{"compound": "Ba2MnAl2O6", "space_group": "R-3m", "method": "r2SCAN+rVV10", "E_form [eV atom⁻¹]": -2.77}